KGaGeS$_4$ [I$\bar{4}$, #82]; DD-RSH-CAM; computed band gap: 4.85 eV
CaAuN [P4$_2$/mmc, #131]; DFT-LDA; computed band gap: 0.00 eV
HfVTi$_2$N$_4$ [Cmmm, #65]; GGA-PBEsol; computed band gap: 0.00 eV
Ti$_5$AlC$_2$ [P$\bar{6}$m2, #187], same cell size and shape as Zr$_5$AlC$_2$; HSE; computed band gap: 0.00 eV
Y2RhCdAl4 [Amm2]; r²SCAN; computed band gap: 0.00 eV
RaMgPH [P3m1, #156], (0001) biaxial strain, ε = +0.5%; HSE; computed band gap: 2.66 eV
W$_3$Mo$_3$Rh$_2$ [P$\bar{4}$m2, #115]; HSE; computed band gap: 0.00 eV
Zr$_3$TaN [Pm$\bar{3}$m, #221]; HISS+SOC; computed band gap: 0.00 eV
K$_2$CdGeSe$_4$ [I$\bar{4}$, #82]; HSE; computed band gap: 2.56 eV
ZnTe [P4$_2$/mnm, #136]; HSE; computed band gap: 2.33 eV [measured: ZnTe (F-43m): band gap 2.26 eV (bulk)]
CsKRb$_2$Ag$_4$Te$_4$ [I4mm, #107]; evGW@r²SCAN; computed band gap: 1.99 eV
cubic GaSb, +2.4% shear, axes [001] and [110]; HSE; computed band gap: 0.70 eV [measured: unstrained GaSb (zincblende, F-43m): band gap 0.67 eV (300 K)]